Simulation summary

r2SCAN+SOC predicts that Ir2BaBAs in I4mm (remark: doubtful: it includes the strain energy of another functional's geometry) has an E_form of -0.66 eV atom⁻¹. DFT (r2SCAN) gives Cu2Nb in I4/mmm an E_form of 0.07 eV atom⁻¹. BLYP gives In6Ag3Au3Ni2Cu in R3 (remark: doubtful: it includes the strain energy of another functional's geometry) an E_form of 0.07 eV atom⁻¹. MS-B86bl predicts that Nb2Zr2CN in P4mm (remark: doubtful: it includes the strain energy of another functional's geometry) has an E_form of -0.60 eV atom⁻¹. PET-OMat-S (machine-learned potential) gives Au2Cs3I in P4/mmm an E_form of -0.77 eV atom⁻¹. r2SCAN+D4 predicts that SrSiAs2O8 in C2/m has an E_form of -2.18 eV atom⁻¹. optPBE-vdW predicts that Ti4W4Co4Ni3Pt in Immm has an E_form of -0.16 eV atom⁻¹. DFT (r2SCAN) gives Ba3P2O2Se6 in P-3m1 an E_form of -1.72 eV atom⁻¹. TM gives Zn6Mg6Ca in P6/mmm (remark: doubtful: it includes the strain energy of another functional's geometry) an E_form of -0.10 eV atom⁻¹. DFT-PBEsol gives Sc2Co3CuAu3 in Cm an E_form of -0.38 eV atom⁻¹. DFT-PBEsol gives NiFe2 in Cmcm an E_form of 0.02 eV atom⁻¹. hybrid DFT (HSE06) predicts that AlTa2Ti2C3 in P3m1 has an E_form of -0.86 eV atom⁻¹. optPBE-vdW predicts that Cu3Ag in P4/mmm (remark: doubtful: it includes the strain energy of another functional's geometry) has an E_form of 0.08 eV atom⁻¹. hybrid DFT (HSE06) gives PbGe2F6 in C2/m (remark: doubtful: it includes the strain energy of another functional's geometry) an E_form of -2.22 eV atom⁻¹. DFT (r2SCAN) predicts that W4V8Zr4CN7 in Fmm2 has an E_form of -0.80 eV atom⁻¹. MACE-MPA-0 (machine-learned potential) predicts that SrCa2Zn3 in P4/mmm has an E_form of -0.22 eV atom⁻¹.